First-principles data

formula; symmetry; system; method; calculated smallest direct gap [eV]
Na2Li2CaP2; R-3m; -1.6% uniaxial strain along [1-100]; TASK; 2.807
monoclinic LuScO4; Cm, No. 8; same cell size and shape as LuYO4; DFT (PBEsol); 3.329
scheelite HfGeO4; -; (001) in-plane biaxial strain of -1.2%; HSE06 hybrid DFT; 6.516
Cd6S4SeTe; P3m1; -; r2SCAN meta-GGA; 0.211
tetragonal Ba2MgS2I2; I4/mmm, No. 139; -; HSE06 hybrid DFT; 3.617
LiZrRuSb; F-43m; -; DD-r²SCANH; 2.384
orthorhombic InAlPSb; P222_1, No. 17; -; rev-vdW-DF2; 0.220
LiRhF4; Cmmm; -1.2% uniaxial strain along [010]; AM05; 1.214
tetragonal AlB4N5; I-4m2, No. 119; +2% [110] uniaxial strain; evGW0@r²SCAN; 5.223
tetragonal Li2ZnBr4; P-42m, No. 111; -; HSE06 hybrid DFT; 4.995
orthorhombic KAlH2; Cmcm, No. 63; -; RS-DDH; 2.172
α-P4S5; -; -; HSE06+D3(BJ); 3.284